| Formula | Case | Theory | Remark | Harmonic wavenumber [1/cm] |
|---|---|---|---|---|
| A-type lanthanum oxide | complex formed by La-site Al and the H interstitial (Al_La–H_i), charge -1, Cs symmetry, local vibrational mode: the 5th highest of 7 | r2SCAN | its lab check passed, but had no case like this | 688 |